Computed values

## 4H-SiC:Ge (P63mc, 0.781% of Si sites, [Ge] = 3.8×10²⁰ cm⁻³), periodic array of neutral dopants, site beside 4 C (hexagonal), at the undoped r2SCAN lattice, site symmetry 3m
r²SCAN results
remark: not checked against measurements; another form is close in energy, and other methods may prefer it
lattice strain along c if the cell were freed: 0.038 %
lattice strain perpendicular to c if the cell were freed: 0.038 %
linear lattice strain per dopant density: 1.02 Å³
calculated change in the band gap from the dopants' lattice strain alone: 0.000 eV